Calculated properties

## cubic AlMnLaSrO6 in F-43m
r²SCAN+rVV10 results
G-modulus: 131 GPa
Young's modulus (Y): 322 GPa

## NaMg2GaTe4 in C2/m, (001) surface
r²SCAN+rVV10 results
remark: may be polar
surface energy γ: 0.4 J/m2

## orthorhombic Al2Cu3Ca in Cmmm
r²SCAN results
atomic volume: 16 Å3/atom

## monoclinic Be2Zn2TeSe3 in Pc, Sb-on-Se substitution
r²SCAN, against HSE06's band edges results
antimony acceptor binding energy relative to the top of the valence band: 1.17 eV
deepest defect level measured from the nearest band edge: 1.17 eV

## orthorhombic In2BaO4 in Pnma
r²SCAN results
calculated density: 7.20 g/cm^3
energy relative to the most stable decomposition products: -18 meV/atom
cohesive energy E_c: 4.77 eV/atom

## orthorhombic Os2IrO6 in Pbcn, (211) slab
r²SCAN results
surface energy γ: 1.5 J/m2

## Ga5Al3GeO14 in Cm
r²SCAN results
atomic volume: 10 Å3/atom

## rhombohedral Ga2Ti2O in R-3m, (01-12) slab
r²SCAN results
surface energy γ: 1.0 J/m2

## trigonal SnNb2C in P-3m1
r²SCAN results
net spin moment: 0.0 μB per atom

## Cr22VReO72 in Pm
r²SCAN+rVV10 results
E_form: -1.7 eV/atom

## L21 InHfAu2
r²SCAN results
net spin moment: 0.0 μB per atom

## tetragonal Tc2V2Ti in P4/mmm
r²SCAN results
calculated density: 8.22 g/cm^3
energy relative to the most stable decomposition products: 18 meV/atom
cohesive energy E_c: 5.76 eV/atom
DOS(E_F): 0.50 per eV per atom

## GeO(SeO4) in C2/c
HSE06 with spin-orbit coupling where it matters, at 300 K results
n-type DOS effective mass m_d* at the HSE06 level: 0.42 m_e

## Co4Ni5 in I4/mmm
r²SCAN results
G-modulus: 92 GPa
Young's modulus (Y): 242 GPa

## tetragonal Al2BiS4 in P4/nnc
r²SCAN results
calculated VBM–CBM gap: 3.0 eV

## trigonal HfNiS2 in P3m1
HSE results
calculated minimum vertical gap between the valence and conduction bands: 1.23 eV
calculated band gap with SOC: 0.66 eV